r²SCAN+rVV10 run on BiPd3Te3 (P3m1, no. 156) finished: computed band gap = 0.00 eV
DFT-HSE06 run on Zn4CrON4 (I-4, no. 82) finished: computed band gap = 2.28 eV